Within PBEsol ΔSCF on r²SCAN geometries, W-site Nb in 2H-tungsten(IV) selenide (2H polytype, at the measured lattice, charge -1, atom: W with 6 Se at 2.52 to 2.53 Å, 3.3 Å from the defect) (remark: such values missed their lab check, which had only other elements) is found to have a W 4f core-level shift relative to the perfect crystal of -0.42 eV.